Simulation summary

Q: What does HSE06-D3(BJ)//r2SCAN+rVV10 with a CCSD(T) cluster correction give for the etch step (*Si)GeI3 + H(g) → *Si• + GeHI3(g) (H• breaking the last Ge-Si back bond, from the Ge side) on Si(111) with one H on each top Si atom (1.15 nm^2 surface supercell) (remark: this method missed its lab check on barriers; semilocal DFT tends to lower or remove radicals' barriers)?
A: The E$_a$ from the adsorbed state is 0.32 eV and the transition-state energy relative to the separated reactants is 0.34 eV.

Q: What does HSE06-D3(BJ)//r2SCAN+rVV10 with a CCSD(T) cluster correction give for the etch step (*O)2SiF2 + H2O(g) + H2O(g) → (*O)SiF2(OH) + *OH + H2O(g) (H2O breaking the Si-O back bond, with a second H2O as the proton's relay; once the site has reacted with 1 HF) on α-cristobalite SiO$_2$(101) at a single-silanol coverage of 4.9 groups/nm² (supercell cross-section 1.63 nm²) (remark: r2SCAN+rVV10 missed its lab check on barriers; a higher saddle may lie on the way; the saddle covers only a later part of the step; the saddle covers only part of the step)?
A: The E$_a$ (from the adsorbed state) is 1.15 eV, the transition-state energy relative to the separated reactants is -0.18 eV, the reverse activation energy relative to the adsorbed products is 0.49 eV and the overall energy barrier (largest increase from any state to a subsequent one, including desorption) is 1.21 eV.